Computed values

one-shot HSE06 on r2SCAN+rVV10 orbitals and geometries predicts that the 6-cation-layer brookite TiO2(001) slab in vacuum (2 adsorbed HCl per face per 50 Å² surface unit cell, indices based on a 9.2 × 5.4 × 5.1 Å unit cell) (remark: not checked against measurements; these methods wrongly put other TiO2 phases below rutile) has an energy relative to the bulk rutile (P42/mnm) phase and free HCl at 0 K of 42.1 meV per cation and an energy of the crystal that it was cut from relative to the bulk rutile (P42/mnm) phase of -42.7 meV per cation.